First-principles data

## ordered MoSSe₀.₅Te₀.₅ (P3m1), neutral antisite molybdenum on the tellurium sublattice, 24-atom simulation cell
rVV10 results
average nearest-neighbor outward relaxation at the defect site: -0.062 Å
maximum change in position of a host atom: 0.089 Å

## LiAlO2 (P41212), neutral O vacancy, 32-atom cell
DFT (PBEsol) results
average nearest-neighbor outward relaxation at the defect site: 0.013 Å
maximum change in position of a host atom: 0.270 Å

## Ga₂AlP₂As (Cm), neutral antisite phosphorus on the arsenic sublattice, 36-atom simulation cell
DFT (PBEsol) results
average nearest-neighbor outward relaxation at the defect site: -0.064 Å
maximum change in position of a host atom: 0.071 Å

## quaternary Heusler MnCoNiSn, neutral antisite tin on the cobalt sublattice, 32-atom simulation cell
DFT (PBE) results
average nearest-neighbor outward relaxation at the defect site: 0.147 Å
maximum change in position of a host atom: 0.186 Å